[PBE] delta-TiH₂, pressure: 2 GPa: lowest q = 0 optical phonon frequency ν_opt (minus sign if imaginary) = 1130 1/cm